Calculated properties

* the aqueous reaction Si(OH)(CH3)2(OSiH3) + H3PO4 → Si(OH)(CH3)2(OP(O)(OH)2) + SiH3(OH), undissociated molecules at 1 mol/L in pure water, no explicit solvent: PBE0-D3(BJ)/SMD//B3LYP-D4 (remark: checked against only a few measurements) free-energy change ΔG from reactants to products at 25 °C 3.6 kJ mol⁻¹
* gas-phase fragmentation of the ReO(NH2)⁻ anion to Re(NH2)⁻ and atomic oxygen: ωB97M-V//ωB97X-D3(BJ) (remark: not checked against measurements; a ground state's spin is unsure; a structure keeps a stray imaginary mode) dissociation energy at 0 K 7.34 eV
* Ge + Kr system (two neutral atoms in free space), lowest-lying state found, central collision (b = 0), energy in the centre-of-mass frame: scalar-relativistic MP2 (remark: not checked against measurements) minimum internuclear distance at a collision energy of 1000 eV 0.610 angstrom, minimum internuclear distance at a collision energy of 3000 eV 0.4233 angstrom
* crystalline SiGe (F-43m) containing 6.25 Tl_Ge impurities per hundred Ge sites (1.5×10²¹ cm⁻³), non-SOC calculation, ordered alloy host at its undoped r2SCAN lattice constants, periodic neutral impurity array: TASK on r2SCAN geometries (remark: not checked against measurements) change in energy with doping of the lowest level arising from valence band edge splitting -1.042 eV, spectral weight in the lowest-energy level arising from valence band edge splitting 12 %, energy shift upon doping of the second-lowest component of the split valence band maximum 0.338 eV, Bloch spectral weight of the second level of the split VBM in order of increasing energy 85 %
* thermal ALD of Ir on Ir(111) from IrH(CO)4, then O2, then H2, doses: 10 Pa for 2 s then 100 Pa for 10 s then 100 Pa for 10 s, with 5 s purges: a mean-field microkinetic model on r2SCAN+rVV10//rev-vdW-DF2 (worse than guessing on published processes) (remark: this model missed its lab check; the model has no sink for the precursor's carbon, so any that stays limits growth; self-limited growth) net growth per cycle (GPC) of Ir at 100 °C 4.0 atoms/nm²
* amorphous gallium zinc oxide with an atomic Ga:Zn ratio of 1:2, O atom (neighbours Ga at 1.85 Å (which has 4 O), Zn at 1.98 Å (4 O), Zn at 2.00 Å (4 O), Zn at 2.31 Å (4 O); 3.37 Å from the defect) at an O vacancy holding one H (charge +1; as H on metal; the missing O was bonded to 2 Ga and 1 Zn; nearest metals Ga at 1.8 Å, Zn at 1.9 Å, Zn at 2.5 Å, Ga at 3.2 Å and Zn at 3.6 Å): HSE06 on r2SCAN geometries (remark: such values missed their lab check; a learned potential made the glass; includes a lasting rearrangement of the glass) ¹⁷O quadrupole coupling constant (C_Q) 2.88 MHz, quadrupolar asymmetry 0.18
* EtCOOH adsorbed on Si(100)-(2×1), with one H on each dimer atom, coverage 0.85 per nm², intact: r2SCAN+rVV10 (remark: not checked against measurements; at best metastable, as a reacted form is lower in r2SCAN+rVV10) energy of adsorption, negative when adsorption is favorable -0.36 eV
* gas-phase dissociative electron attachment e⁻ + MgMe(NH2) → MgMe + NH2⁻: CCSD(T)//ωB97X-D3(BJ) (remark: not checked against measurements) thermochemical onset at 0 K 2.94 eV
* amorphous In-Ga-Zn-O (In:Ga:Zn = 5:1:6), O atom (neighbours Zn at 1.91 Å (which has 4 O), Zn at 1.95 Å (4 O), Zn at 1.96 Å (5 O), Zn at 2.34 Å (5 O)), quenched sample no. 1, free of defects: r²SCAN (remark: not checked against measurements; a learned potential made the glass) O 1s XPS binding energy shift (initial-state approximation) referenced to the mean of all O sites in the defect-free film -0.48 eV
* beta-silicon nitride, Si-site Re (Re(Si)), net spin moment: 1 μB for charge -4, 2 μB for charge -5, metastable defect configuration for charge -4: r²SCAN (remark: one charge is never the lowest (negative U); a lower electronic state was found; an unsure charge correction; such values missed their lab check) relaxation energy in charge state -4, from the equilibrium geometry of charge state -5 0.60 eV, SHR in charge state -4, from the geometry of charge state -5 13, effective phonon energy at charge -4, -4/-5 configuration coordinate 34 meV, relaxation energy in charge state -5, from the equilibrium geometry of charge state -4 0.65 eV, SHR in charge state -5, from the geometry of charge state -4 13, effective phonon energy at charge -5, -4/-5 configuration coordinate 39 meV
* monoclinic arsenic triselenide (P21/c, monoclinic), Cl interstitial defect (Cl(i)), dopant-favourable growth limit, μ_Cl − μ_Cl(elemental) = -1.2 eV: r2SCAN+rVV10 with HSE06 band edges (remark: a lower state may be missing; not converged with the cell's size; not checked against measurements) E_f(q = +1, EF = E_VBM) 0.94 eV, E_f(q = 0, EF = E_VBM) 1.81 eV, E_f(q = -1, EF = E_VBM) 2.48 eV, defect formation energy at mid-gap 1.48 eV
* NbSi2 (P6222), jump of one host Si atom into a neighboring Si vacancy, 2.56 Å jump with fractional vector 0.32, 0.16, 0.33: PBEsol + a wind-force scattering model (remark: the same calculation in r2SCAN missed its lab check; its sign is often wrong in transition metals) wind effective charge–resistivity product K for current along the hop direction (negative if the atom is pushed with the electrons) -82 uOhm cm
* Cl occupying the oxygen site in amorphous 4:2:3 In-Ga-Zn oxide, O site originally coordinated by Zn (2.08 Å) and three In (2.11, 2.18 and 2.21 Å): HSE06 (relaxed in HSE06) (remark: a learned potential made the glass; not checked against measurements; one site in one model) (+/-) defect level below the bottom of the conduction band -0.85 eV
* an O vacancy holding one H in amorphous InGaZnO4 of low density (5.53 g/cm³), mean over sites: r²SCAN (remark: a learned potential made the glass; not checked against measurements; leaves out levels buried in the valence band, so may be too shallow; some of its traps are shallow in r2SCAN, and may ionise in a larger cell) filled KS defect level referenced to the conduction-band minimum, charge -1 -0.43 eV
* reaction NiCp2* → Ni(cyclo[CCHCHCHCH])(Cp)* + H* on Ni/Si-terminated NiSi(111) precovered with 1.3 (Cp) per nm², slab area 1.54 × 10⁻¹⁴ cm² per cell: harmonic transition-state theory on rev-vdW-DF2 (remark: this method missed its lab check on clean surfaces' barriers; any barrier to entering the layer is left out; may be too fast, as any rise to the separated fragments isn't counted) log10 of the reactive sticking coefficient at 300 °C, neglecting site blocking by the layer 0.0
* an isolated pair of neutral Se and Ag atoms, lowest electronic state found, relative to the separate atoms: scalar-relativistic r2SCAN (remark: not checked against measurements) E_int at R = 0.7 Å 762.7 eV, E_int at R = 0.8 Å 470.6 eV, E_int at R = 0.9 Å 290.7 eV, E_int at R = 1 Å 178.0 eV, E_int at R = 1.1 Å 109.8 eV, E_int at R = 1.2 Å 68.30 eV